{"compound": "Ca2CoRu3B4", "space_group": "C2", "system": "(10-1) face, no spin", "method": "DFT-r2SCAN", "surface energy [J m⁻²]": 1.85}